Calculated properties

SnGeC4Si2 (space group I-4) by DFT-LDA (remark: doubtful: it includes the strain energy of another functional's geometry) => energy of mixing from SnGe5Si2 and SnC5Si2 in the I-4 structure -173.4 meV/atom
triclinic SnGe₂C₃Si₂ (space group P1, no. 1) by revTPSS (remark: doubtful: it includes the strain energy of another functional's geometry) => energy of mixing from SnGe5Si2 and SnC5Si2 in the I-4 structure 37.44 meV/atom